First-principles data

* Gd-substituted GaN in the layered hexagonal phase, kept flat, with Gd at 16.7% cation-site occupancy, Ga₄₀Gd₈N₄₈ SQS supercell, one configuration, coherent with wurtzite (0001) at +1% biaxial strain: r²SCAN+rVV10 mean Bader charge of Ga 1.66 e, mean Bader charge of Gd 1.90 e, mean Bader charge of N -1.70 e
* hexagonal GaN (layered, basal planes fixed flat) with site occupancies of 8.33% Mg (cation) and 8.33% O (anion), unstressed, disorder represented by a single Ga₄₄Mg₄N₄₄O₄ quasirandom cell: r²SCAN+rVV10 mean Bader charge of Ga 1.71 e, mean Bader charge of Mg 1.72 e, mean Bader charge of N -1.74 e, mean Bader charge of O -1.46 e
* zinc blende GaN with Mg on 33.3% of the cation sites and Ta on 16.7% of the cation sites, stress-free, one quasi-random Ga24Mg16Ta8N48 cell: r²SCAN+rVV10 mean Bader charge of Ga 1.62 e, mean Bader charge of Ta 2.45 e, mean Bader charge of Mg 1.69 e, mean Bader charge of N -1.78 e
* halite-type Al₀.₆₇Sc₀.₃₃N with gallium replacing 33.3% of the host cations, unstressed, disorder represented by a single Sc₁₆Al₁₆Ga₁₆N₄₈ quasirandom cell: r²SCAN+rVV10 mean Bader charge of Ga 1.71 e, mean Bader charge of Sc 1.91 e, mean Bader charge of Al 2.52 e, mean Bader charge of N -2.04 e
* wurtzite GaN containing 8.33 at.% boron relative to total cations, unstressed, disorder represented by a single Ga₄₄B₄N₄₈ quasirandom cell: r²SCAN+rVV10 mean Bader charge of Ga 1.66 e, mean Bader charge of B 2.20 e, mean Bader charge of N -1.71 e
* layered hexagonal (held flat) GaN with B on 16.7% of the cation sites, clamped to the wurtzite phase's (0001) plane at 0% biaxial strain, one quasi-random Ga40B8N48 cell: r²SCAN+rVV10 mean Bader charge of Ga 1.68 e, mean Bader charge of B 2.28 e, mean Bader charge of N -1.78 e
* strontium- and hafnium-codoped wurtzite GaN, with 4.17% and 4.17% of cation sites occupied, respectively, unstressed, disorder represented by a single Ga₄₄Sr₂Hf₂N₄₈ quasirandom cell: r²SCAN+rVV10 mean Bader charge of Ga 1.66 e, mean Bader charge of Sr 1.44 e, mean Bader charge of Hf 2.35 e, mean Bader charge of N -1.68 e
* calcium- and silicon-codoped wurtzite GaN, with 8.33% and 8.33% of cation sites occupied, respectively, (0001) film, -2% epitaxial strain, one Ga₄₀Ca₄Si₄N₄₈ SQS supercell: r²SCAN+rVV10 mean Bader charge of Ga 1.66 e, mean Bader charge of Ca 1.43 e, mean Bader charge of Si 3.14 e, mean Bader charge of N -1.77 e
* ZB GaN containing 4.17% zinc and 2.08% niobium (cation basis), unstressed, disorder represented by a single Ga₄₅Zn₂NbN₄₈ quasirandom cell: r²SCAN+rVV10 mean Bader charge of Ga 1.65 e, mean Bader charge of Nb 2.37 e, mean Bader charge of Zn 1.11 e, mean Bader charge of N -1.64 e
* tetragonal (P42/nmc) Hf0.5Zr0.5O2 with Ga on 12.5% of the cation sites and compensating vacancies on 3.12% of the O sites, clamped to the polar phase's (001) plane at -2% biaxial strain, in its own lowest orientation, one quasi-random Hf14Zr14Ga4O62 cell: r²SCAN+rVV10 (remark: the tetragonal cell is distorted, and is tetragonal only on average) mean Bader charge of Ga 1.98 e, mean Bader charge of Hf 2.72 e, mean Bader charge of Zr 2.69 e, mean Bader charge of O -1.35 e
* wurtzite GaN containing 4.17 at.% boron relative to total cations, (0001) film, +3% epitaxial strain, one Ga₄₆B₂N₄₈ SQS supercell: r²SCAN+rVV10 mean Bader charge of Ga 1.65 e, mean Bader charge of B 2.17 e, mean Bader charge of N -1.68 e
* GaN in the zinc blende structure with magnesium occupying 4.17% of the cation sites and oxygen 4.17% of the anion sites, unstressed, disorder represented by a single Ga₄₆Mg₂N₄₆O₂ quasirandom cell: r²SCAN+rVV10 mean Bader charge of Ga 1.66 e, mean Bader charge of Mg 1.70 e, mean Bader charge of N -1.67 e, mean Bader charge of O -1.41 e
* halite-type Al₀.₈₃Sc₀.₁₇N with gallium replacing 33.3% of the host cations, unstressed, disorder represented by a single Al₂₄Ga₁₆Sc₈N₄₈ quasirandom cell: r²SCAN+rVV10 mean Bader charge of Ga 1.74 e, mean Bader charge of Sc 1.91 e, mean Bader charge of Al 2.53 e, mean Bader charge of N -2.16 e
* layered hexagonal (held flat) Al0.75Sc0.25N with Ga on 50% of the cation sites, stress-free, one quasi-random Ga24Sc12Al12N48 cell: r²SCAN+rVV10 mean Bader charge of Ga 1.69 e, mean Bader charge of Al 2.51 e, mean Bader charge of Sc 1.89 e, mean Bader charge of N -1.95 e
* zinc blende Ga₀.₇₅Sc₀.₂₅N doped with 12.5% Lu on the cation sites, unstressed, disorder represented by a single Ga₃₀Sc₁₂Lu₆N₄₈ quasirandom cell: r²SCAN+rVV10 mean Bader charge of Ga 1.61 e, mean Bader charge of Sc 1.87 e, mean Bader charge of Lu 1.92 e, mean Bader charge of N -1.72 e
* hexagonal GaN (layered, basal planes fixed flat) with site occupancies of 2.08% Zn (cation) and 2.08% O (anion), unstressed, disorder represented by a single Ga₄₇ZnN₄₇O quasirandom cell: r²SCAN+rVV10 mean Bader charge of Ga 1.71 e, mean Bader charge of Zn 1.19 e, mean Bader charge of N -1.71 e, mean Bader charge of O -1.36 e